compound, space group, functional, remark, net magnetization [μB/atom]
Ag₂GaBSe₄, Pc, r2SCAN+rVV10, -, 0.00
Sc2TcCo, Fm-3m, DFT (r2SCAN), -, 0.00
BaB₂C₅, C2, DFT (r2SCAN), -, 0.00
Na2PtCl4, P4/m, DFT (r2SCAN), -, 0.00
lead bromide iodide (PbIBr), P6̄m2, rev-vdW-DF2, -, 0.00
LiSr₂AuSb₂ (lithium strontium gold antimonide), P6̄m2, DFT (LDA), -, 0.00
Yb-Ag compound YbAg₃, Pmmn, DFT (PBE), -, 0.00
PbAcClF₄, R3m, r2SCAN+rVV10, -, 0.00
LiRh₆BP₃, P6̄m2, DFT (PBE), -, 0.00
NaBa3SiSb, P21/m, r2SCAN+rVV10, -, 0.00
KBi₂Te₄ (potassium bismuth telluride), P4/mmm, vdW-DF-cx, -, 0.00
Li-Ba-Sc-Pb compound LiBa₂ScPb₂, P4̄m2, DFT (r2SCAN), -, 0.00
Ho-Pd-Tl compound HoPd₂Tl, Fm3̄m, DFT (r2SCAN), 4f moments left out, 0.00
K₂FeGaTe₄ (potassium iron gallium telluride), I4̄2m, r2SCAN+rVV10, -, 0.00
LiLaSnAs (lithium lanthanum tin arsenide), P4/nmm, DFT (r2SCAN), -, 0.00
zinc nitrate (Zn(NO₃)₂), Pa3̄, r2SCAN+rVV10, -, 0.00
BaLa2Ti3O10, Cmcm, DFT (r2SCAN), -, 0.00
K₂LiAlH₃F₃, R3m, DFT (r2SCAN), -, 0.00
calcium plumbate (Ca₂PbO₄), Pbam, DFT (r2SCAN), -, 0.00
potassium pyrosulfate (K₂S₂O₇), C2/c, DFT (r2SCAN), -, 0.00
In₃AsSe₃, Cm, r2SCAN+rVV10, -, 0.00
Li-Sc-In compound LiScIn₂, P4/mmm, DFT (PBEsol), the magnetic order is undecided, 0.07
TaSe2Br2, C2/m, r2SCAN+rVV10, -, 0.00
Zr₃NbBe₃Si₃ (zirconium niobium beryllium silicide), Amm2, DFT (r2SCAN), -, 0.00